* Ti₂TaNbBi₂ (P4mm, No. 99), superlattice period 1 + 1: DFT (PBEsol) bulk elastic modulus 133 GPa
* LaCoGa₂Bi (P4/mmm, No. 123): PET-OMat-S (machine-learned potential) elastic stiffness coefficient c44 15.15 GPa, maximum zone-centre vibrational frequency of the computational cell 287.3 cm⁻¹, ν_H 0.303, polycrystalline longitudinal sound velocity 3.585 km s⁻¹, polycrystalline transverse sound velocity 1.905 km s⁻¹, Debye temperature Θ_D from the average sound velocity 222.1 K